Within DFT-PBEsol, hexagonal YInCO (P63mc) is found to have a formation energy of -1.2 eV per atom. Within DFT-PBEsol, tetragonal MgSc2Cu (P4/mmm) is found to have a volume of 20 Å³ per atom.